Computed values

DFT (r2SCAN) gives trigonal Y3AgCuAuTe6 [P3, trigonal] a shear elastic modulus of 18 GPa and an elastic modulus of 48 GPa.